Compound  Symmetry  Case  Theory  Remark  Result  measured
Ti3W3SiGe2  P-62m  -  r²SCAN  -  atomic volume 15.4 Å³ per atom  -
NbW2C2N  P3m1  +1% biaxial strain in the (0001) plane  WC  -  electronic density of states near the Fermi level (within about 0.2 eV) 0.224 states/eV per atom  -
AlB2-type yttrium disilicide  -  -  r²SCAN  without LO-TO splitting  maximum zone-center phonon frequency (no LO-TO splitting) 404 cm^-1  -
zinc-blende copper monobromide  -  -  LDA  -  harmonic average of the effective mass of holes over crystal directions 0.315 mₑ  hole mass = 1.4 m_e (weighted average)
Zn2SnO4 (dizinc stannate)  Pbam  biaxial ε∥ = +0.5%, (001) plane  LAK  -  computed direct band gap 2.223 eV  -
MnFeNi2  Imm2  biaxial ε∥ = -1%, (100) plane  PBEsol  -  electronic density of states near the Fermi level (within about 0.4 eV) 1.357 states/eV per atom; maximum site-projected spin moment 2.191 μB; energy difference ΔE with respect to the unstrained lattice 1.802 meV per atom; avg. in-plane stress (+ = tension) -2.771 GPa  -
Pb2MnN2  I4/mmm  -  rev-vdW-DF2  -  a 3.537 Å; cell parameter along the c axis 15.26 Å; ρ 8.649 g/cc; mean nearest-neighbour distance 2.101 Å  -
SnCO4  Cc  -  PBEsol  -  computed direct band gap 2.514 eV  -
PdCd2  I4/mcm  -  PBEsol  -  minimum optical phonon frequency ω_min at the Γ point (imaginary modes negative) 61.31 cm^-1  -
HfSnS2Se2  -  sheet, +2% in-plane uniaxial strain perpendicular to the shortest lattice vector  MS2  doubtful  CBM depth below vacuum 6.17 eV  -
RuFe2Pd  P4/mmm  -2.4% uniaxial strain along [100]  PBEsol  doubtful  net spin moment 0.00 μ_B/atom  -
hexagonal diamond (carbon)  -  biaxial ε∥ = -3%, (10-10) plane  RPBE  -  computed direct band gap 4.325 eV  unstrained C (diamond): smallest direct gap = 7.3 eV (E0' transition)